First-principles data

hybrid DFT (HSE06) run on rutile tin(IV) oxide [P4_2/mnm], vacancy–F complex (Va(Sn)–F(O)) (remark: F_O–v_Sn(+2) can rearrange into a lower defect; the host may rearrange around F_O–v_Sn(+2); a lower state of F_O–v_Sn(+2) may be missing; F_O–v_Sn can rearrange into a lower defect; shallow levels aren't counted) finished: highest stable charge state q_max = 2 e
hybrid DFT (HSE06) run on c-indium sesquioxide, F–Si complex (F(i)–Si(In)) (remark: the host may rearrange around Si_In–F_i(+1); Si_In–F_i can rearrange into a lower defect; shallow levels aren't counted) finished: highest stable charge state q_max = 1 e
hybrid DFT (HSE06) run on elemental silicon (Si), Pt–Bi complex (Pt(Si)–Bi(Si)) (remark: shallow levels aren't counted) finished: highest stable charge state q_max = 1 e
hybrid DFT (HSE06) run on h-BN [P63/mmc], Mg on B's site next to N on B's site (remark: shallow levels aren't counted) finished: highest stable charge state q_max = 2 e
hybrid DFT (HSE06) run on ferroelectric orthorhombic hafnium dioxide, vacancy–Ti complex (Va(Hf)–Ti(Hf)) (remark: Ti_Hf–v_Hf(+2) can rearrange into a lower defect; the host may rearrange around Ti_Hf–v_Hf(+2); Ti_Hf–v_Hf can rearrange into a lower defect; shallow levels aren't counted) finished: highest stable charge state q_max = 2 e
hybrid DFT (HSE06) run on magnesium monoxide (MgO), vacant Mg site (Va(Mg)) (remark: shallow levels aren't counted) finished: highest stable charge state q_max = 2 e, lowest stable charge state q_min = -2 e
hybrid DFT (HSE06) run on beta-gallia, H–vacancy complex (H(i)–Va(Ga)) (remark: v_Ga–H_i(+2) can rearrange into a lower defect; the host may rearrange around v_Ga–H_i(+2); v_Ga–H_i can rearrange into a lower defect; shallow levels aren't counted) finished: highest stable charge state q_max = 2 e
hybrid DFT (HSE06) run on monoclinic zirconium oxide, Ge–Ca complex (Ge(Zr)–Ca(Zr)) (remark: the host may rearrange around Ca_Zr–Ge_Zr(0); shallow levels aren't counted) finished: highest stable charge state q_max = 0 e